{"formula": "amorphous InGaZnO4 (cooled at 3 K/ps)", "case": "Ga atom (bonded to 4 O; 2.71 Å from the defect) at an O vacancy holding one H (charge +1; as H on metal; the missing O was bonded to 3 Ga; nearest metals Ga at 1.6 Å, Ga at 2.1 Å, Ga at 2.7 Å, Ga at 2.8 Å and In at 3.3 Å)", "xc": "DFT (r2SCAN)", "remark": "such values missed their lab check; a learned potential made the glass; includes a lasting rearrangement of the glass", "⁷¹Ga NMR quadrupolar coupling parameter C_Q [MHz]": 17.1, "quadrupolar asymmetry": 0.87}